Crystal & Symmetry & Method & Result \\
\hline
Ti$_{6}$Ni$_{7}$Ga$_{16}$ & Fm$\bar{3}$m & r2SCAN & density 7.41 g/cm³; energy above competing phases 36 meV/atom; cohesive energy 4.11 eV/atom; states at Fermi level 0.30 per eV per atom \\
Na$_{2}$PdF$_{5}$ & C2/m & r2SCAN+rVV10 & density 3.56 g/cm³; energy above competing phases 15 meV/atom; cohesive energy 3.68 eV/atom \\
Bi2W2O9 & Pbcn & r2SCAN & density 8.73 g/cm³; energy above competing phases -4 meV/atom; cohesive energy 5.54 eV/atom \\
MgRhIn4 & I4/mcm & r2SCAN & density 7.50 g/cm³; energy above competing phases 10 meV/atom; cohesive energy 3.09 eV/atom; states at Fermi level 0.43 per eV per atom \\